DFT results

Within HSE06, an antimony-for-nitrogen substitution (site 2 of 6) in ordered In₀.₅Al₀.₅N (Cm) (1 out of 16) is found to have a computed widest gap near the Fermi level of 0.297 eV and a computed gap between filled and empty levels of 0.297 eV. In experiments on In0.5Al0.5N (alloy, wurtzite, P63mc), the optical gap is 2.56 eV (film, sputtered on sapphire, degenerate n-type 10^20-10^21 cm-3, Burstein-Moss shifted).
FrCs3CuBr3 (Amm2) was studied in PET-MAD-S 1.6 (machine-learned potential), where its transverse speed of sound in a polycrystal equals 1.153 km/s and its elastic Debye temperature equals 104.2 K.